First-principles data

the study of a defect in HSE06 (in r²SCAN+rVV10's lattice) predicts that Zr on As's site in AsSeCl (P21/c) has a Zr donor level below the conduction band minimum (HSE06) of 0.41 eV, a HSE06 defect acceptor level above the VBM of 1.80 eV and a HSE06 energy separation between the deepest defect level and the nearest band edge of 0.41 eV.